Simulation summary

Calculations on rhombohedral Ta2AlC [R3m] (keeping the V2AlC lattice) with LDA yield a density of states N(E) averaged over approximately E_F ± 0.2 eV of 0.247 states/eV per atom and an average Fermi velocity of 6.864 10⁵ m/s.